Calculated properties

underdense amorphous InGaZnO₄ of density 5.24 g/cm³, O atom (neighbours Ga at 1.83 Å (which has 3 O), In at 2.15 Å (5 O), In at 2.17 Å (5 O); 2.78 Å from the defect) at an O vacancy (charge +1; the missing O was bonded to 2 Ga and 2 Zn; nearest metals Ga at 1.7 Å, Zn at 2.1 Å, Zn at 2.3 Å, Ga at 2.6 Å and Zn at 3.5 Å); HSE06 on r2SCAN geometries (remark: a learned potential made the glass; the structure isn't a minimum in HSE06; this form is never the stable one in HSE06); net s spin on the atom (in its PAW sphere): 0.008 electrons; net p spin on the atom (in its PAW sphere): 0.052 electrons